Simulation summary

[r2SCAN meta-GGA] orthorhombic Zr2GeSi3 in #20: shear modulus μ = 99 GPa, E = 238 GPa
[r²SCAN+rVV10] tetragonal MoNb5 in #123: shear modulus μ = 40 GPa, E = 111 GPa
[r2SCAN meta-GGA] β′-Cu4Ti: shear modulus μ = 56 GPa, E = 150 GPa
[r2SCAN meta-GGA] NaBi5O8 in P-1: shear modulus μ = 16 GPa, E = 40 GPa
[r²SCAN+rVV10] orthorhombic Al4Th3 in #71: shear modulus μ = 48 GPa, E = 120 GPa
[r2SCAN meta-GGA] Sc2Rh5Te in Pbam: shear modulus μ = 84 GPa, E = 220 GPa
[r2SCAN meta-GGA] tetragonal Zn2CdMgS4 in #121: shear modulus μ = 25 GPa, E = 68 GPa
[r2SCAN meta-GGA] triclinic La5C2Cl9 in #2: shear modulus μ = 18 GPa, E = 46 GPa
[r²SCAN+rVV10] orthorhombic cadmium orthosilicate (Cd2SiO4) in #62: shear modulus μ = 17 GPa, E = 48 GPa
[r2SCAN meta-GGA] cubic PdCo7Si16 in #225: shear modulus μ = 73 GPa, E = 194 GPa
[r2SCAN meta-GGA] orthorhombic indium orthotantalate (InTaO4) in #60: shear modulus μ = 102 GPa, E = 264 GPa
[r²SCAN+rVV10] trigonal Cd5Te4S in #156: shear modulus μ = 13 GPa, E = 36 GPa
[r2SCAN meta-GGA] cubic Cu63V in #225: shear modulus μ = 58 GPa, E = 156 GPa
[r²SCAN+rVV10] monoclinic TlLaC2O6 in #15: shear modulus μ = 19 GPa, E = 50 GPa
[r2SCAN meta-GGA] monoclinic Zr6ON5 in #12: shear modulus μ = 138 GPa, E = 349 GPa
[r2SCAN meta-GGA] monoclinic Rh3YP2 in #12: shear modulus μ = 80 GPa, E = 209 GPa